{"compound": "CC(O)CHCO/Rh(211)", "method": "rev-vdW-DF2", "minimum adsorbate–surface C–Rh distance [angstrom]": 1.94, "minimum adsorbate–surface O–Rh distance [angstrom]": 2.15, "r_max(C–C), adsorbate-internal bonds [angstrom]": 1.45, "longest carbon-oxygen bond length in the adsorbate [angstrom]": 1.32, "intra-adsorbate C–H bond length [angstrom]": 1.09}